Simulation summary

chalcopyrite BeCN2 (I-42d) by MACE-MPA-0 (machine-learned potential) => VRH shear modulus G 226.8 GPa, VRH Young's modulus 537.9 GPa, C11 554.7 GPa, C12 116.9 GPa, C13 204.4 GPa, C33 411.3 GPa
rhombohedral Cu4 Pt3 (R3m) by EAM (force field) => VRH shear modulus G 46.43 GPa, VRH Young's modulus 127.4 GPa, C11 247.7 GPa, C12 139.3 GPa, C13 113.5 GPa, C33 262.7 GPa
monoclinic Al3 Ga2 O8 (C2/m) by MACE-MPA-0 (machine-learned potential) => VRH shear modulus G 70.13 GPa, VRH Young's modulus 183.2 GPa, polycrystalline Poisson's ratio ν (Hill average) 0.306, polycrystalline longitudinal elastic wave velocity vl 7.549 km/s, transverse acoustic velocity vT in polycrystalline form 3.992 km/s, Debye temperature from elastic wave velocities 614.4 K
trigonal Cs2 O6 Pt1 Te1 (P-3m1) by DFT-PBEsol => VRH shear modulus G 13.52 GPa, VRH Young's modulus 35.96 GPa, C11 39.83 GPa, C12 17.62 GPa, C13 6.39 GPa, C33 251.4 GPa
rhombohedral Ca1 Cl6 Li2 Mg1 (R3) by DFT-PBEsol => VRH shear modulus G 15.96 GPa, VRH Young's modulus 41.28 GPa, C11 53.46 GPa, C12 23.15 GPa, C13 22.57 GPa
tetragonal In2 Li1 Sc1 (P4/mmm) by MACE-MPA-0 (machine-learned potential) (remark: doubtful: it relaxed to a cell whose proportions differ from the given one's by over 8%) => VRH shear modulus G 24.48 GPa, VRH Young's modulus 62.47 GPa, C11 91.77 GPa, C12 0.51 GPa, C13 44.24 GPa, C33 62.19 GPa
cubic Li1 Pt1 V1 Zn1 (F-43m), at the lattice parameters of LiNbPtZn by DFT-r2SCAN => VRH shear modulus G 54.10 GPa, VRH Young's modulus 137.8 GPa, C11 137.5 GPa, C12 83.18 GPa, C44 85.62 GPa
triclinic C4H20B4Cl2N2O6 (P-1), pressure: 3 GPa by r2SCAN+D3(BJ) => VRH shear modulus G 9.65 GPa, VRH Young's modulus 26.38 GPa, polycrystalline Poisson's ratio ν (Hill average) 0.367
rhombohedral Al2 Ba1 O6 Ti1 (R-3) by SevenNet-l3i5+D3(BJ) (machine-learned potential) => VRH shear modulus G 53.30 GPa, VRH Young's modulus 138.4 GPa, C11 274.6 GPa, C12 90.70 GPa, C13 35.59 GPa, C33 188.5 GPa
hexagonal Co3 Fe1 Sc2 (P6_3/mmc) by SevenNet-l3i5 (machine-learned potential) => VRH shear modulus G 37.16 GPa, VRH Young's modulus 100.9 GPa, C11 177.6 GPa, C12 97.34 GPa, C13 82.66 GPa, C33 187.0 GPa
tetragonal Co7 Cr1 (P4/mmm) by PET-OMat-S (machine-learned potential) => VRH shear modulus G 111.3 GPa, VRH Young's modulus 272.9 GPa, C11 344.6 GPa, C12 29.17 GPa, C13 123.0 GPa, C33 251.3 GPa
rhombohedral Mg4 Se1 Te4 Zn1 (R3m) by SevenNet-l3i5 (machine-learned potential) => VRH shear modulus G 14.75 GPa, VRH Young's modulus 38.93 GPa, C11 60.05 GPa, C12 26.66 GPa, C13 21.71 GPa, C33 63.82 GPa
orthorhombic Mg3 Ti5 (Cmmm) by PET-OMAD-S (machine-learned potential) => VRH shear modulus G 36.19 GPa, VRH Young's modulus 93.96 GPa, polycrystalline Poisson's ratio ν (Hill average) 0.298, polycrystalline longitudinal elastic wave velocity vl 5.885 km/s, transverse acoustic velocity vT in polycrystalline form 3.157 km/s, Debye temperature from elastic wave velocities 401.6 K
rhombohedral As4 In7 P1 Sb2 (R3m) by DFT-PBEsol => VRH shear modulus G 23.98 GPa, VRH Young's modulus 62.36 GPa, C11 87.99 GPa, C12 36.53 GPa, C13 30.76 GPa, C33 96.28 GPa
orthorhombic Ge1 N1 Nb3 (Cmcm) by PET-OMat-S (machine-learned potential) => VRH shear modulus G 85.31 GPa, VRH Young's modulus 224.3 GPa, polycrystalline Poisson's ratio ν (Hill average) 0.314, polycrystalline longitudinal elastic wave velocity vl 6.202 km/s, transverse acoustic velocity vT in polycrystalline form 3.227 km/s, Debye temperature from elastic wave velocities 437.8 K
double perovskite Cs2CuBiCl6 by DFT-r2SCAN => VRH shear modulus G 9.63 GPa, VRH Young's modulus 26.38 GPa, polycrystalline Poisson's ratio ν (Hill average) 0.370, polycrystalline longitudinal elastic wave velocity vl 3.290 km/s, transverse acoustic velocity vT in polycrystalline form 1.492 km/s
Mg3SSe2 (P3m1) by PET-OMAD-S (machine-learned potential) => VRH shear modulus G 12.70 GPa, VRH Young's modulus 35.04 GPa, C11 66.49 GPa, C12 42.77 GPa, C13 36.87 GPa, C33 69.47 GPa
orthorhombic Cd1 Cu2 Se4 Sn1 (Ama2) by PET-OMAD-S (machine-learned potential) => VRH shear modulus G 15.05 GPa, VRH Young's modulus 41.40 GPa, highest Gamma-point phonon wavenumber of the calculated cell 222.3 1/cm, total energy with respect to the I-4-ordered phase 56.24 meV per atom, polycrystalline Poisson's ratio ν (Hill average) 0.376, polycrystalline longitudinal elastic wave velocity vl 3.604 km/s
Ir2CoRuSi2 (P3m1) by PET-OMat-S (machine-learned potential) => VRH shear modulus G 88.98 GPa, VRH Young's modulus 236.5 GPa, C11 389.7 GPa, C12 223.8 GPa, C13 157.5 GPa, C33 275.9 GPa
monoclinic Fe1 Pt5 (C2/m) by EAM (force field) => VRH shear modulus G 72.51 GPa, VRH Young's modulus 200.0 GPa, polycrystalline Poisson's ratio ν (Hill average) 0.379, polycrystalline longitudinal elastic wave velocity vl 4.312 km/s, transverse acoustic velocity vT in polycrystalline form 1.904 km/s, Debye temperature from elastic wave velocities 263.8 K
rhombohedral Ag2 Cu3 (R-3m) by PET-OMat-S (machine-learned potential) => VRH shear modulus G 31.05 GPa, VRH Young's modulus 85.39 GPa, C11 170.6 GPa, C12 95.20 GPa, C13 80.36 GPa, C33 173.7 GPa
monoclinic C2 Hg1 N2 Se2 (P2_1/c) by rVV10 => VRH shear modulus G 6.06 GPa, VRH Young's modulus 16.25 GPa, polycrystalline Poisson's ratio ν (Hill average) 0.340
monoclinic Al2 In1 P2 Sb1 (Cm) by DFT-r2SCAN => VRH shear modulus G 38.82 GPa, VRH Young's modulus 98.30 GPa, polycrystalline Poisson's ratio ν (Hill average) 0.266, Vickers hardness predicted by an empirical model 5.862 GPa, polycrystalline longitudinal elastic wave velocity vl 5.568 km/s
orthorhombic ordered Mg0.75Zn0.25O (Cmmm) by DFT-r2SCAN => VRH shear modulus G 114.1 GPa, VRH Young's modulus 280.6 GPa, polycrystalline Poisson's ratio ν (Hill average) 0.229, polycrystalline longitudinal elastic wave velocity vl 8.529 km/s, transverse acoustic velocity vT in polycrystalline form 5.055 km/s, Debye temperature from elastic wave velocities 789.8 K